niobium phosphide (Imm2), (100) biaxial strain, ε∥ = -3%
functional: rSCAN
theoretical energy gap between occupied and unoccupied states: 0.000 eV

CoC2N2S2 (C2/m), neutral C-on-S antisite defect, 28-atom host supercell
functional: PBE
theoretical energy gap between occupied and unoccupied states: 0.089 eV